Simulation summary

Task: estimate the rev-vdW-DF2 result for Cl adsorbed on the Si-terminated (112) surface of tetragonal MoSi$_2$ with 6.5 preadsorbed Br atoms per nm² (in-plane cell area 1.24 nm²) (remark: the surface itself rearranges; the layer has a lower arrangement that the search missed).
Answer: shortest bond from adsorbate Cl to surface Si 2.19 Å and shortest bond from adsorbate Cl to surface Mo 2.58 Å